Simulation summary

Pt9Al2Sn (space group P4/mmm) by DFT (r2SCAN) → density of states at the Fermi level 0.54 per eV per atom